Simulation summary

Calculations on a (11-20)-oriented surface of ZrTiN2 [P-6m2, No. 187] (9.1 Å film) with PBE (remark: doubtful: it includes the strain energy of another functional's geometry) yield a surface energy per unit area of 2.5 J m-2. Calculations on a (11-20)-oriented surface of Al2AsSb [R3m, No. 160] (6.3 Å film) with PBEsol (remark: doubtful: it includes the strain energy of another functional's geometry) yield a surface energy per unit area of 0.7 J m-2.